Simulation summary

When HNMe2 adsorbed on fluorinated MgO(111), with 13.1 bridging F per nm² (undissociated, 1.09 molecules/nm²) is calculated with r2SCAN+rVV10, the shortest nonbonded distance from adsorbate N to surface Mg is 3.00 Å.